compound & case & theory & remark & result \\
\hline
Cu(111) (clean surface) & bis(diethylamino)silane adsorbed on a full inhibitor layer of aniline (bound by aniline → C6H6N* + ½ H2; 5.4 per nm²), in-plane cell area 1.48 nm², pressure of the gas 10 Pa & transition-state theory on r2SCAN+rVV10 & not checked against measurements; with estimated vibrations & log10 of the equilibrium fractional coverage by the intact molecule at 250 °C, ignoring reactions -10.6 \\
methylated amorphous SiO2 as a model for SiOCH, with 2.8 Si–CH3 nm⁻² and 1.4 OH nm⁻² & reaction O-H* + Ru(EtCp)(dmpd) → O-Ru(EtCp)* + Hdmpd (Ru(EtCp)(dmpd) = (2,4-dimethylpentadienyl)(ethylcyclopentadienyl)ruthenium) at a full inhibitor layer of butylphosphonic acid (bound by BuPO3H2 + OH* → PC4H10O3* + H2O; 0.7 per nm²), in-plane cell area 1.45 nm², pressure of the gas 10 Pa & transition-state theory on HSE06-D3(BJ)//r2SCAN+rVV10 & not checked against measurements; from a constrained structure, not a true saddle; one patch of a glass that a learned potential made; the slab may have a lower form; the top may be a constrained point on the way into the layer; with estimated vibrations & log10 of the site-normalized net reaction rate in s⁻¹ at 150 °C, with competing channels neglected -17.1; log10 of the site-normalized net reaction rate in s⁻¹ at 250 °C, with competing channels neglected -14.0; log10 of the site-normalized net reaction rate in s⁻¹ at 350 °C, with competing channels neglected -12.0 \\
Ru(0001) (clean surface) & reaction NiCp2 → C10H9Ni* + H* (by C-H scission; NiCp2 = bis(cyclopentadienyl)nickel) at a full inhibitor layer of aniline (bound by aniline → C6H6N* + ½ H2; 1.9 per nm²), less one molecule per cell,, in-plane cell area 1.57 nm², pressure of the gas 10 Pa & transition-state theory on r2SCAN+rVV10 & not checked against measurements; a higher saddle may lie on the way; with estimated vibrations & Arrhenius activation energy of the reaction from the adsorbed state at 250 °C 0.35 eV; log10(ν / s⁻¹) of the reaction out of the adsorbed state at 250 °C 13.1; log k (base 10, k in s⁻¹) for the surface reaction from the adsorbed state at 250 °C 9.7; log10 of the backward rate constant (s⁻¹) at 250 °C 6.6; log10 of the probability of reaction per gas-surface collision at 250 °C 0.0 \\
W(110) (clean surface) & MoF6 adsorbed on a full inhibitor layer of (dimethylamino)trimethylsilane (bound by SiMe3(NMe2) → SiC5H14N* + ½ H2; 2.0 per nm²), less one molecule per cell,, A = 1.48 nm² per cell & rev-vdW-DF2//r2SCAN+rVV10 & not checked against measurements & molecular ΔE_ads (negative for binding) -3.20 eV \\
HfO2 (amorphous, bare surface) & reaction MoO2Cl2 → MoO2Cl* + Cl* at a full inhibitor layer of aniline (bound by aniline → C6H6N* + H*; 1.7 per nm²), less one molecule per cell,, in-plane cell area 1.19 nm², pressure of the gas 10 Pa & transition-state theory on HSE06-D3(BJ)//r2SCAN+rVV10 & not checked against measurements; an upper limit; one patch of a glass that a learned potential made; the reference layer relaxed to a lower form; with estimated vibrations & log10 of the probability of reaction per gas-surface collision at 400 °C 0.0 \\
a-Si3N4 with 4.3 NH2/nm² and 4.3 NH/nm² & reaction N-H* + Hf(NMe2)4 → N-Hf(NMe2)3* + HNMe2 (Hf(NMe2)4 = tetrakis(dimethylamido)hafnium) at a full inhibitor layer of pinacolborane (bound by HBpin + H* → BC6H12O2* + H2; 1.7 per nm²), less one molecule per cell,, in-plane cell area 1.16 nm², pressure of the gas 10 Pa & transition-state theory on rev-vdW-DF2//r2SCAN+rVV10 & not checked against measurements; crowded by its periodic images; its edge-sharing tetrahedra may be unusually reactive; one patch of a glass that a learned potential made; the slab has a lower form; with estimated vibrations & Arrhenius activation energy of the reaction from the adsorbed state at 250 °C 0.19 eV; log k (base 10, k in s⁻¹) for the surface reaction from the adsorbed state at 250 °C 11.3 \\
clean TiN(100) & reaction CoCp2 → C10H9Co* + H* (by C-H scission, with the H going to the surface's N; CoCp2 = bis(cyclopentadienyl)cobalt), A = 1.16 nm² per cell & r2SCAN+rVV10 & not checked against measurements & adsorbed-product state energy with respect to the isolated reactants -0.02 eV \\